Formula	Space group	Case	Functional	Remark	Result
orthorhombic Hf0.5Zr0.5O2(100) slab supported on non-crystalline SiO2	-	Zr atom (bonded to 7 O at 1.99 to 2.60 Å; 2.4 Å from the defect's centre; 3.9 Å into the orthorhombic Hf0.5Zr0.5O2 from the interface) at an O vacancy (charge +2; 1.8 Å into the orthorhombic Hf0.5Zr0.5O2 from the interface) in a stack	PBEsol ΔSCF on HSE06 geometries	atoms' shifts narrowly missed their lab check; one small model of the interface; the alloy is an ordered stand-in	core-level Zr 3d binding-energy shift (relative to the mean line inside the orthorhombic Hf0.5Zr0.5O2 without the defect) 0.11 eV; initial-state part of the Zr 3d shift (relative to the mean line inside the orthorhombic Hf0.5Zr0.5O2 without the defect) 0.05 eV; core-hole screening contribution to the Zr 3d BE shift, referenced to the average over interior sites of defect-free o-Hf0.5Zr0.5O2 0.06 eV
baddeleyite (zirconia)	-	point defect Se_O, charge 0, on the O site with 3 Zr at 2.05 to 2.16 Å, atom: Zr with 7 O at 2.05 to 2.32 Å and 1 Se at 3.39 Å, 3.4 Å from the defect	PBEsol ΔSCF on r²SCAN geometries	such values missed their lab check, which had only other elements	Zr 3d XPS chemical shift relative to the defect-free host 0.13 eV
zirconium silicate (ZrSiO4)	#141	point defect H_i, charge +1, atom: Zr with 8 O at 2.09 to 2.49 Å, 2.9 Å from the defect	r²SCAN ΔSCF	such values missed their lab check, which had only other elements	Zr 3d XPS chemical shift relative to the defect-free host 0.45 eV; Zr 3d BE shift due to initial-state effects, relative to the perfect lattice 0.44 eV; final-state relaxation contribution to the Zr 3d BE shift from the perfect-lattice value 0.01 eV
HZO (HfZrO4)	#7	point defect Sc_Hf, polar orthorhombic phase, Hf and Zr in alternate (001) planes, charge -1, atom: Zr with 7 O at 2.01 to 2.28 Å, 3.7 Å from the defect	HSE06 ΔSCF on r²SCAN geometries	such values missed their lab check, which had only other elements	Zr 3d XPS chemical shift relative to the defect-free host -0.23 eV
ZrO2 on Al2O3 (both amorphous)	-	Zr atom (bonded to 7 O at 2.06 to 2.45 Å; 2.1 Å from the defect's centre; 0.5 Å into the amorphous ZrO2 from the interface) at an O vacancy (charge +2; 0.6 Å into the amorphous ZrO2 from the interface) in a stack	HSE06 ΔSCF	atoms' shifts narrowly missed their lab check; one small model of the interface; includes a wider rearrangement of the stack	Zr 3d binding energy shift with respect to the same atom without the defect 0.86 eV